Simulation summary

According to r2SCAN+rVV10, Ba$_3$Al$_3$Si$_2$Ge (R32) (remark: doubtful: it includes the strain energy of another functional's geometry) has a formation energy referenced to the P$\bar{6}$m2 phases of BaAlGe and BaAlSi of -0.416 meV/atom.